Computed values

r2SCAN+U, scaled to measurement predicts that TlMgCl3 (Pnma) has a Mn²⁺ luminescence energy from r2SCAN+U of 1.80 eV. r2SCAN+U, scaled to measurement predicts that BaZnBr₄ (I4₁/a) has a Mn²⁺ luminescence energy from r2SCAN+U of 2.36 eV.